First-principles data

CsSrSbBr6 in P312
functional: PBEsol
formation energy: -1.54 eV/atom

La2Mn2CGe2 in C2/m, no. 12
functional: r²SCAN
formation energy: -0.46 eV/atom

Y4Sb3Te in Cmmm
functional: PET-OMat-S (machine-learned potential)
formation energy: -1.25 eV/atom

MgAg2SnTeSe3 in Cm, no. 8
functional: r²SCAN
formation energy: -0.52 eV/atom

Ba2UNiO6 in Fm-3m, no. 225
functional: r²SCAN
formation energy: -2.95 eV/atom

Hf3ZrC2Sn2 in P3m1
functional: r²SCAN
formation energy: -0.88 eV/atom

SrCaCdP2 in Cmc21
functional: r²SCAN
formation energy: -1.11 eV/atom

Ba3Cu2Si4 in C2/m, no. 12
functional: LDA
formation energy: -0.43 eV/atom

TaNb5Se24I2 in Cccm, no. 66
functional: PBEsol
formation energy: -0.60 eV/atom

orthorhombic cobalt diselenide in Pnnm, no. 58
functional: PET-OMat-S (machine-learned potential)
formation energy: -0.30 eV/atom
experiment: CoSe2 (Pa-3): formation enthalpy -92.5 kJ/mol (298.15 K, from cell measurements at 343 to 431 K, electrochemical cell)

ordered In0.5Al0.5Sb in P-4m2, no. 115
functional: r²SCAN
formation energy: -0.24 eV/atom

ZnWO4 in I41/a
functional: r²SCAN
formation energy: -2.02 eV/atom
experiment: ZnWO4 (P2/c): formation enthalpy -293 kcal/mol (298 K)

Ca4H2F2Br3Cl in Fmm2
functional: r²SCAN+D3(BJ)
formation energy: -2.57 eV/atom

sodium scandium diphosphate in C2, no. 5
functional: LDA
remark: doubtful: it includes the strain energy of another functional's geometry
formation energy: -2.94 eV/atom

SrMg2Pt in R3m
functional: PBEsol
formation energy: -0.47 eV/atom

Rb3K2CuAs2 in R-3m, no. 166
functional: r²SCAN+D4+SOC
formation energy: -0.42 eV/atom

Sc3Rh2Al in P4/mmm, no. 123
functional: MACE-MPA-0 (machine-learned potential)
formation energy: -0.83 eV/atom

HfZrTiS6 in Cm, no. 8, 2D sheet, 1 monolayer
functional: PET-OMat-S+D3(BJ) (machine-learned potential)
formation energy: -1.48 eV/atom

Co3Pd2 in P-6m2
functional: MACE-MPA-0 (machine-learned potential)
formation energy: 0.08 eV/atom

ordered Al2Se2.5S0.5 in Cm, no. 8
functional: LDA
formation energy: -0.92 eV/atom

Zr4Pd2BiSb5 in I-42m, no. 121
functional: HSE06
remark: doubtful: it includes the strain energy of another functional's geometry
formation energy: -0.68 eV/atom

Rh2In2Sn in P4/mbm, no. 127
functional: r²SCAN+SOC
remark: doubtful: it includes the strain energy of another functional's geometry
formation energy: -0.35 eV/atom

MnPtSe4 in C2/m, no. 12
functional: rVV10
remark: not the ground state
formation energy: -0.37 eV/atom

WPd8 in I4/mmm, no. 139
functional: mBEEF
remark: doubtful: it includes the strain energy of another functional's geometry
formation energy: -0.13 eV/atom